First-principles data

According to r²SCAN+rVV10, LaRhO₃(100) [Pnma] on AlP(110) [F4̄3m] has a work of separation of 2.50 J m-2, a closest atomic contact across the interface of 1.78 Å and an interface dipole of -0.76 eV.